Computed values

β-iron(II) molybdate (space group C2/m) / r²SCAN+U / crystal density 4.33 g cm⁻³ / decomposition energy ΔEd (compound minus competing phases) 19 meV/atom; vs expt.: density 4.368 g/cm³ (β (MnMoO4 type, monoclinic), X-ray density)
Ca2I6Y (space group P2/m) / r²SCAN+rVV10 / crystal density 4.37 g cm⁻³ / decomposition energy ΔEd (compound minus competing phases) 33 meV/atom / E_coh per atom 3.64 eV per atom / DOS at EF 0.00 per eV per atom
RbLa2AsS2 (space group P-3m1) / r²SCAN+rVV10 / crystal density 4.61 g cm⁻³ / decomposition energy ΔEd (compound minus competing phases) 4 meV/atom / E_coh per atom 5.15 eV per atom
Ge3Sc5 (space group P63/mcm) / DFT-r2SCAN / crystal density 4.57 g cm⁻³ / E_coh per atom 4.89 eV per atom / DOS at EF 0.55 per eV per atom
scandium fluoride (space group P-3m1) / DFT-r2SCAN / crystal density 3.54 g cm⁻³ / decomposition energy ΔEd (compound minus competing phases) 98 meV/atom / E_coh per atom 5.82 eV per atom; vs expt.: ScF3 (Pm-3m): density 2.5 g/cm³, cohesive energy 5.86 eV per atom (heats of formation)
Cu2Li5O8 (space group Pm) / DFT-PBE / crystal density 3.04 g cm⁻³ / decomposition energy ΔEd (compound minus competing phases) 62 meV/atom / E_coh per atom 3.80 eV per atom / DOS at EF 0.23 per eV per atom
cesium platinide (space group Pnma) / DFT-r2SCAN / crystal density 6.40 g cm⁻³ / E_coh per atom 2.47 eV per atom
MnCrTe2I (space group Pnma) / r²SCAN+rVV10 / crystal density 5.95 g cm⁻³ / decomposition energy ΔEd (compound minus competing phases) 91 meV/atom / E_coh per atom 3.23 eV per atom / DOS at EF 0.20 per eV per atom
CeMnRu2Si2 (space group Cmmm) / DFT-r2SCAN / crystal density 7.71 g cm⁻³ / decomposition energy ΔEd (compound minus competing phases) 133 meV/atom / E_coh per atom 5.51 eV per atom / DOS at EF 0.61 per eV per atom
AlTe2Tl (space group I-42d) / r²SCAN+rVV10 / crystal density 6.00 g cm⁻³ / decomposition energy ΔEd (compound minus competing phases) 84 meV/atom / E_coh per atom 3.24 eV per atom
NaAgMoO4 (space group C2/c) / DFT-r2SCAN / crystal density 4.48 g cm⁻³ / E_coh per atom 4.74 eV per atom
KTeO2F (space group Cm) / DFT-r2SCAN / crystal density 3.78 g cm⁻³ / decomposition energy ΔEd (compound minus competing phases) 119 meV/atom / E_coh per atom 3.65 eV per atom
Eu2IrRh (space group Fm-3m) / DFT-r2SCAN / crystal density 11.79 g cm⁻³ / decomposition energy ΔEd (compound minus competing phases) 163 meV/atom / E_coh per atom 4.55 eV per atom / DOS at EF 1.54 per eV per atom
Ba7Mn16P16 (space group C2/m) / DFT-r2SCAN / crystal density 4.59 g cm⁻³ / decomposition energy ΔEd (compound minus competing phases) 21 meV/atom / E_coh per atom 4.06 eV per atom / DOS at EF 0.35 per eV per atom
Cs2NaS4Ta (space group C2/c) / DFT-r2SCAN / crystal density 3.43 g cm⁻³ / decomposition energy ΔEd (compound minus competing phases) 22 meV/atom / E_coh per atom 4.24 eV per atom
rock-salt InSb (space group Fm-3m) / DFT-r2SCAN / crystal density 6.96 g cm⁻³ / decomposition energy ΔEd (compound minus competing phases) 196 meV/atom / E_coh per atom 2.52 eV per atom / DOS at EF 0.61 per eV per atom; vs expt.: InSb (F-43m): cohesive energy 542 kJ/mol (heats of formation); InSb (cubic, F-43m): density 5.775 g/cm³ (300 K)
AuEu2HPd5 (space group Ima2) / DFT-r2SCAN / crystal density 11.33 g cm⁻³ / decomposition energy ΔEd (compound minus competing phases) 31 meV/atom / E_coh per atom 3.99 eV per atom / DOS at EF 1.15 per eV per atom
AsB2V2 (space group R-3m) / DFT-PBE / crystal density 6.15 g cm⁻³ / decomposition energy ΔEd (compound minus competing phases) 136 meV/atom / E_coh per atom 5.81 eV per atom / DOS at EF 0.67 per eV per atom
VW4C4N (space group P3m1) / DFT-r2SCAN / crystal density 13.96 g cm⁻³ / decomposition energy ΔEd (compound minus competing phases) 52 meV/atom / E_coh per atom 7.54 eV per atom / DOS at EF 0.18 per eV per atom
Na2O6Ti3 (space group C2/m) / DFT-r2SCAN / crystal density 3.76 g cm⁻³ / decomposition energy ΔEd (compound minus competing phases) 18 meV/atom / E_coh per atom 5.92 eV per atom / DOS at EF 0.34 per eV per atom
As4Mg7Se6Zr3 (space group R3m), spin-restricted / r²SCAN+rVV10 / crystal density 4.98 g cm⁻³ / E_coh per atom 4.30 eV per atom / DOS at EF 0.073 per eV per atom
WS3 (space group P21/m) / r²SCAN+rVV10 / crystal density 5.91 g cm⁻³ / decomposition energy ΔEd (compound minus competing phases) 277 meV/atom / E_coh per atom 4.82 eV per atom / DOS at EF 0.15 per eV per atom
InO3Rh (space group Pnma) / r²SCAN+rVV10 / crystal density 8.07 g cm⁻³ / decomposition energy ΔEd (compound minus competing phases) 40 meV/atom / E_coh per atom 4.79 eV per atom
EuAl2Te4 (space group I422) / DFT-r2SCAN / crystal density 5.14 g cm⁻³ / decomposition energy ΔEd (compound minus competing phases) 15 meV/atom / E_coh per atom 3.60 eV per atom